Simulation summary

At the r2SCAN level, a Ga dangling bond (backed by three N) with added SH near the interface of Al2SiO5 on GaN(0001) (0.8 Å into the GaN from interface 1, the Ga face, (0001), of GaN against Al2SiO5) (remark: one site in one model; a lower structure may be missing; the passivant also bonds to other atoms; a nearby site is lower; a lower state of another sort isn't counted; includes a wider rearrangement of the stack; its depth differs with its charge; the same calculation in HSE06 missed its lab check) shows a defect transition level (+2/0) above EV of GaN of 1.18 eV.
At the RPBE on r2SCAN geometries level, an interstitial W atom in zirconium(IV) carbide (ZrC) (space group Fm-3m, no. 225) (remark: not checked against measurements) shows a W defect formation energy (reference: elemental bulk W) of 8.44 eV.
According to TASK on r2SCAN geometries, wurtzite CdSe (P63mc) with an Ga-for-Cd substitution level of 2.78%, 4.9×10²⁰ per cm³ (periodic array of neutral dopants, at the undoped r2SCAN+rVV10 lattice, no spin-orbit coupling) (remark: not checked against measurements) has a Fermi-surface spectral weight of the unfolded band of 62 %, a fraction of the band's weight on gallium at the Fermi surface of 18 % and a fraction of the band on the replaced host atom prior to doping, at the Fermi surface of 1.5 %.
At the DD-r2SCAN level, a defect pair of a Ge substitutional on Y and a Ca substitutional on Y in bixbyite yttrium sesquioxide (in its lowest form at each charge) (remark: not checked against measurements) shows a defect relaxation volume for q = 0 of -8.0 Å³, a minimum dE_f/dε over defect orientations for biaxial tensile strain in the (001) plane, charge state 0 of 27 meV/%, a largest (most positive or least negative) strain derivative of the formation energy among defect orientations, (001) biaxial tension, q = 0 of 111 meV/%, a minimum ∂E_form/∂ε over orientations, uniaxial tension along [110] with lateral relaxation, charge state 0 of -11 meV/% and a rate of change of the formation energy with uniaxial-stress tensile strain along [110], q = 0, highest value over orientations of 46 meV/%.
According to r2SCAN, Zn at the Rh(111)/TiN(001) coincidence interface (most stable site, one solute atom per 1.00 nm², matched at 16:11 surface cells, rotated by 4.3°, TiN strained by 2.4% and -0.8%) (remark: an idealized interface, with no sites tried inside the TiN) has a shortest Zn-Rh distance from the solute of 2.62 Å, a Bader partial charge of the Zn impurity atom of 0.52 e and a site volume of the Zn solute from Voronoi tessellation of 13.6 Å³.
According to PBEsol ΔSCF on HSE06 geometries, a Si atom (bonded to 3 O at 1.62 to 1.66 Å and 1 Si at 2.51 Å; 1.2 Å from the defect's centre; 2.5 Å into the amorphous SiO2 from the Si/SiO2 interface at the channel's upper face) at an O vacancy (charge 0; 2.2 Å into the amorphous SiO2 from the Si/SiO2 interface at the channel's upper face) in a stack of (001) silicon with ZrO2 over an interlayer of SiO2 (remark: atoms' shifts narrowly missed their lab check; one small model of the interface; the frozen core made Si's shifts 12% too large in test molecules) has a Si 2p binding energy shift with respect to the same atom without the defect of -0.67 eV, an initial-state term of ΔEB(Si 2p) relative to the same atom in the defect-free model of -0.12 eV and a final-state contribution to the Si 2p core-level shift relative to the same atom without the defect of -0.55 eV.
According to DD-PBE0 on HSE06 geometries, N on O's site next to Y on Hf's site in HfSiO4 (space group I41/amd) (charge 0, spin 1, about Cs symmetry, nucleus: Y with 7 O at 2.19 to 2.38 Å and 1 N at 2.68 Å, part of the defect, 2.68 Å from the atom with the most spin) (remark: the isotropic part lacks core polarization) has a ⁸⁹Y isotropic hyperfine coupling constant of 0.49 MHz and an axial component b of the ⁸⁹Y hyperfine tensor (where A∥ = a + 2b) of -1.22 MHz.
At the G0W0@ωB97X-D3(BJ)//ωB97X-D3(BJ) level, gaseous Ru(dmae) (name: (2-dimethylaminoethoxo)ruthenium) (remark: not checked against measurements; a ground state's spin is unsure) shows a binding energy of occupied level 19 counted down from the HOMO, degenerate levels counted once of 21.0 eV, a binding energy of occupied level 20 counted down from the HOMO, degenerate levels counted once of 23.5 eV, a binding energy of occupied level 21 counted down from the HOMO, degenerate levels counted once of 23.6 eV, a binding energy of occupied level 22 counted down from the HOMO, degenerate levels counted once of 28.6 eV and a binding energy of occupied level 23 counted down from the HOMO, degenerate levels counted once of 29.4 eV.
According to r2SCAN, F on O's site in amorphous In-Zn oxide (In:Zn = 2:1) (mean over sites) (remark: a learned potential made the glass; not checked against measurements; a lower hop is often missed; one hop doesn't show how mobile it is; the sites that gave a value needn't be typical) has a lowest energy barrier for one F jump between sites at charge state +1 of 1.26 eV.
According to LAK ΔSCF on r2SCAN geometries, a Zr atom (bonded to 5 O at 2.03 to 2.33 Å and 1 H at 2.11 Å; bonded to the added H; 3.0 Å into the orthorhombic Hf0.5Zr0.5O2 from the electrode's outer plane that the polarization points away from) at interstitial H (1.5 Å into the orthorhombic Hf0.5Zr0.5O2 from the electrode's outer plane that the polarization points away from) in a stack of orthorhombic Hf0.5Zr0.5O2 sandwiched between W(001) electrodes (remark: atoms' shifts narrowly missed their lab check; one small model of the interface; a final state screened by an electron from the metal, up to 1 eV under the poorly screened one; the oxide's binding energies are probably too high) has a Zr 3d binding-energy shift from gaseous ZrF4 (Fermi-level reference for the solid, vacuum-level reference for the gas) of -9.59 eV.
According to r2SCAN+rVV10 on rev-vdW-DF2 geometries, an ordered monolayer of the thiol C12H26S (R-SH → RS* + ½ H2, R = dodecyl) on bare Pd(111) substrate (5.09 molecules per nm², 1 per cell) (remark: this kind of calculation missed its lab check; r2SCAN+rVV10's magnetism here may be an artefact; such changes were mostly too negative) has a ΔΦ of -1.85 eV.
According to harmonic transition-state theory on rev-vdW-DF2, the reaction Mo(CH2CHCH2)Cp(CO)2* → Mo(CH2CHCH2)Cp(CO)* + CO* on Mo(110) precovered with 11.4 O per nm² (1.75 nm² cell) (remark: this method missed its lab check on clean surfaces' barriers; the layer rearranges into a higher form than its reference, and a lower one may exist; the layer has a lower arrangement that the search missed; only an estimate, as no saddle converged; may be too fast, as any rise to the separated fragments isn't counted) has a decadic logarithm of the forward rate coefficient in s⁻¹ at 200 °C of -0.3, a decadic logarithm of the forward rate coefficient in s⁻¹ at 300 °C of 1.8 and a decadic logarithm of the forward rate coefficient in s⁻¹ at 400 °C of 3.3.
At the PBEsol ΔSCF on r2SCAN geometries level, La on Zr's site next to Si on Zr's site in monoclinic ZrO2 (space group P21/c) (charge -1, atom: O with 1 Si at 1.67 Å, 1 Zr at 2.15 Å and 1 La at 2.39 Å, 1.7 Å from the defect) (remark: such values missed their lab check) shows an O 1s core-level shift relative to the same site in the perfect crystal of 0.49 eV and an O 1s binding energy minus its site-averaged value in the defect-free lattice of 0.27 eV.
According to RPBE//rev-vdW-DF2, the reaction AlH(CH3)2* → Al(CH3)2* + H* on Al/Ni-terminated NiAl(110) precovered with 2.4 acac per nm² (1.64 nm² cell, acac: acetylacetonate) (remark: the clean surface's cell may differ in width) has a transition-state energy relative to that on the clean surface, both referenced to the gas phase of 0.67 eV.
At the r2SCAN+rVV10 level, the reaction GeCl3* + H* → GeCl2* + HCl(g) (elimination from an adsorbed fragment; the group's Cl leaves with the other site's H, and its Ge atom bonds to that site) at two bonded surface atoms (Ge-GeCl3 and Ge-H) on silicon (110) passivated with hydrogen except at the sites involved (1.25 nm² cell) shows a length of the new Ge-Ge bond in the product of 2.47 Å.
According to HSE06 ΔSCF on r2SCAN+rVV10 geometries, a Si atom (in Cl2HSi; bonded to H and 2 Cl, and to O of the surface) of reacted SiHCl3 (split into Cl2HSi (on O) and Cl (on In)) on bare bixbyite In2O3(111) (coverage 0.56 per nm²) (remark: its lab check passed, but had no case like this; other products may be lower) has a Si 2p3/2 core-level binding energy (CLBE, from the surface's pre-adsorption vacuum level, aligned to one measured peak) of 108.33 eV.